Calculated properties

Al8Ga in I4/mmm / r2SCAN / modulus of rigidity (G) 37 GPa / Young's modulus 97 GPa
AgCsO in I4/mmm / r2SCAN / modulus of rigidity (G) 9 GPa / Young's modulus 25 GPa
LaSbO4 in P21/c / r2SCAN+rVV10 / modulus of rigidity (G) 50 GPa / Young's modulus 126 GPa
LiAg7Cd4Si4Te8Se8 in P1 / r2SCAN+rVV10 / modulus of rigidity (G) 14 GPa / Young's modulus 38 GPa
KP3O8 in P-3 / r2SCAN / modulus of rigidity (G) 43 GPa / Young's modulus 98 GPa
rock-salt magnesium sulphide in Fm-3m / r2SCAN+rVV10 / modulus of rigidity (G) 59 GPa / Young's modulus 143 GPa
MgSn2O5 in Cmcm / r2SCAN / modulus of rigidity (G) 67 GPa / Young's modulus 175 GPa
K2SnSe2O8 in R-3m / r2SCAN / modulus of rigidity (G) 23 GPa / Young's modulus 59 GPa
monoclinic rubidium molybdate / r2SCAN+rVV10 / modulus of rigidity (G) 10 GPa / Young's modulus 28 GPa
Sr2ThO4 in Pbam / r2SCAN / modulus of rigidity (G) 50 GPa / Young's modulus 128 GPa
Ti3B2 in P4/mbm / r2SCAN / modulus of rigidity (G) 137 GPa / Young's modulus 327 GPa
CsCl-type IrY / r2SCAN / modulus of rigidity (G) 46 GPa / Young's modulus 124 GPa
YHfN2 in I41/amd / r2SCAN / modulus of rigidity (G) 161 GPa / Young's modulus 389 GPa
La3CuSn2 in Pnma / r2SCAN+rVV10 / modulus of rigidity (G) 32 GPa / Young's modulus 81 GPa
In7Pt2Zr in I4/mmm / r2SCAN / modulus of rigidity (G) 37 GPa / Young's modulus 100 GPa
Ni2NbB2 in I4/mmm / r2SCAN / modulus of rigidity (G) 177 GPa / Young's modulus 440 GPa
Tl2GeSe3 in P-1 / r2SCAN+rVV10 / modulus of rigidity (G) 8 GPa / Young's modulus 22 GPa
IrCd3Hg8Te8S4 in Cm / r2SCAN+rVV10 / modulus of rigidity (G) 10 GPa / Young's modulus 28 GPa
Nb2HgO6 in Pbcn / r2SCAN / modulus of rigidity (G) 38 GPa / Young's modulus 103 GPa
A15 IrV3 in Pm-3n / r2SCAN+rVV10 / modulus of rigidity (G) 138 GPa / Young's modulus 352 GPa
HfGe2O6 in C2/c / r2SCAN+rVV10 / modulus of rigidity (G) 50 GPa / Young's modulus 125 GPa
Mn6Ra7O19 in C2/m / r2SCAN / modulus of rigidity (G) 57 GPa / Young's modulus 146 GPa
CoTbGe in Pnma / r2SCAN / modulus of rigidity (G) 58 GPa / Young's modulus 138 GPa
cubic perovskite EuLiH3 / r2SCAN / modulus of rigidity (G) 53 GPa / Young's modulus 116 GPa
Zn3Sc3O in Fd-3m / r2SCAN / modulus of rigidity (G) 83 GPa / Young's modulus 199 GPa
Cu3Au-type Pt3Ti / r2SCAN / modulus of rigidity (G) 119 GPa / Young's modulus 308 GPa
Tl3SbS3 in R3m / r2SCAN / modulus of rigidity (G) 8 GPa / Young's modulus 21 GPa
Y3Si6N11 in P4bm / r2SCAN / modulus of rigidity (G) 102 GPa / Young's modulus 251 GPa
AlLuB4 in Cmmm / r2SCAN+rVV10 / modulus of rigidity (G) 164 GPa / Young's modulus 382 GPa
Pr3CBr5 in P-1 / r2SCAN+rVV10 / modulus of rigidity (G) 13 GPa / Young's modulus 33 GPa
IrMg2Lu in Cmcm / r2SCAN / modulus of rigidity (G) 35 GPa / Young's modulus 92 GPa
BiBa2 in I4/mmm / r2SCAN / modulus of rigidity (G) 15 GPa / Young's modulus 37 GPa